Relaxed structures from a DFT study of a free-standing (112) film of 7 cation layers cut from tetragonal (P42/nmc) HfO2; indexed on a 3.6 × 3.6 × 5.2 Å cell, bare

They can include metastable forms, forms that only their symmetry keeps from distorting, and reference structures, such as a clean host or a free molecule. Many lattices were held, and may come from another functional. Learned potentials proposed many of the starting structures, and made any amorphous part.

A film (14 Hf and 28 O atoms), relaxed in r2SCAN+rVV10:
42
Lattice="5.0421 0 0 0 7.2123 0 0 0 26.1" pbc="T T F"
O 1.871 5.943 6.988
O 4.332 2.943 7.314
O 1.875 2.218 7.699
Hf 2.682 0.301 7.82
Hf 2.865 4.246 7.76
O 4.118 5.953 7.889
Hf 0.29 2.48 8.977
O 1.398 4.361 9.214
O 1.474 0.209 9.433
O 4.012 0.897 9.402
O 3.905 3.952 9.62
Hf 0.009 5.916 9.646
O 3.421 6.063 10.845
O 1.241 2.406 10.997
Hf 2.685 0.737 11.169
Hf 2.556 4.146 11.268
O 0.943 5.479 11.467
O 3.671 2.396 11.713
O 1.474 0.513 12.813
Hf 0.169 2.129 13.035
O 3.582 4.618 13.015
O 4 0.266 13.052
Hf 0.168 5.807 13.294
O 1.194 3.822 13.425
O 3.74 2.409 14.555
Hf 2.708 0.423 14.665
O 1.555 5.989 14.743
Hf 2.684 4.209 14.907
O 1.085 1.649 14.98
O 4.008 5.837 15.218
O 1.188 4.004 16.456
O 3.258 0.908 16.615
Hf 4.991 2.082 16.568
O 3.68 3.736 16.821
O 0.692 0.106 17.159
Hf 4.873 5.524 17.227
Hf 2.328 0.581 18.33
O 0.959 2.221 18.282
O 3.185 5.887 18.322
Hf 2.253 3.799 18.352
O 0.762 4.997 18.892
O 3.248 2.143 19.112

A film (14 Hf and 28 O atoms), relaxed in r2SCAN+rVV10:
42
Lattice="5.0421 0 0 0 7.2123 0 0 0 26" pbc="T T F"
O 1.769 2.267 6.984
O 4.184 5.304 7.262
Hf 2.76 3.964 7.744
O 1.747 5.967 7.665
Hf 2.609 0.668 7.762
O 4.033 2.263 7.817
Hf 0.157 5.769 8.93
O 3.922 0.164 9.347
O 1.333 3.83 9.262
O 1.399 0.781 9.352
Hf 4.962 2.264 9.565
O 3.846 4.244 9.572
O 3.436 2.179 10.882
O 1.022 5.831 10.903
Hf 2.426 0.415 11.229
Hf 2.429 4.05 11.218
O 1.034 2.346 11.414
O 3.409 5.884 11.559
Hf 4.997 5.87 12.784
O 3.785 3.806 12.91
O 1.284 0.241 12.992
O 3.802 0.692 13.01
O 1.3 4.339 13.091
Hf 0.089 2.275 13.219
O 1.677 2.261 14.444
O 4.051 5.799 14.588
Hf 2.659 0.517 14.772
Hf 2.656 4.095 14.784
O 4.064 2.315 15.099
O 1.649 5.967 15.12
O 1.24 3.902 16.43
Hf 0.123 5.882 16.438
O 3.685 0.153 16.649
O 1.162 0.768 16.655
O 3.753 4.316 16.74
Hf 4.93 2.376 17.071
Hf 2.475 0.267 18.24
O 1.051 5.881 18.186
O 3.341 2.179 18.336
Hf 2.326 4.182 18.257
O 0.906 2.836 18.738
O 3.317 5.881 19.016

A film (14 Hf and 28 O atoms), relaxed in r2SCAN+rVV10:
42
Lattice="5.0421 0 0 0 7.2123 0 0 0 26.2" pbc="T T F"
O 3.31 5.748 7.004
O 0.848 1.4 7.256
Hf 2.341 0.202 7.782
O 3.278 2.285 7.801
Hf 2.412 4.188 7.81
O 1.047 5.834 7.891
Hf 4.95 1.929 8.925
O 0.816 3.702 9.041
O 3.795 0.114 9.295
O 3.358 4.499 9.516
Hf 0.033 5.67 9.596
O 1.314 0.459 9.7
O 4.037 2.226 10.898
Hf 2.806 0.615 11.199
O 1.191 5.332 11.177
Hf 2.776 4.035 11.485
O 1.628 2.381 11.568
O 3.824 5.981 11.554
O 1.567 0.207 12.824
O 4.072 0.712 13.134
Hf 0.363 2.253 13.109
O 4.068 3.791 13.064
Hf 0.238 5.859 13.099
O 1.563 4.295 13.383
O 1.638 2.122 14.641
O 3.827 5.735 14.647
Hf 2.781 0.464 14.715
Hf 2.812 3.89 15
O 1.193 6.386 15.026
O 4.052 2.281 15.295
O 1.32 4.045 16.501
Hf 0.04 6.046 16.608
O 3.365 0.006 16.685
O 3.802 4.388 16.905
O 0.823 0.802 17.162
Hf 4.957 2.574 17.275
O 1.056 5.882 18.311
Hf 2.42 0.316 18.392
O 3.287 2.218 18.403
Hf 2.348 4.3 18.418
O 0.855 3.103 18.944
O 3.32 5.967 19.196
